With r2SCAN, we obtain for L10 VIr (space group P4/mmm) a B0 of 298 GPa.
Calculations on ordered In₀.₅Al₀.₅P₀.₅As₀.₅ (space group Pmm2) with LDA yield a volume per atom of 23.7 Å^3/atom.
Calculations on Ta₂TiCo₉ (space group R3m) with MACE-MPA-0 (machine-learned potential) (remark: without LO-TO splitting) yield a maximum zone-center phonon frequency (no LO-TO splitting) of 264 cm^-1.
Calculations on MoCo₇ (space group P6̄m2) with PBEsol yield a frequency of the lowest Γ-point optical mode (negative values denote imaginary frequencies) of 134.9 cm^-1.